Simulation summary

We ran DFT (r2SCAN) on monoclinic Pd4CoIr7 (C2, monoclinic) and found that its average DOS within approximately ±0.4 eV of the Fermi level is 1.034 states/eV per atom, its spin polarization near the Fermi level is 1.42 % and its maximum site-projected spin moment is 2.142 μB.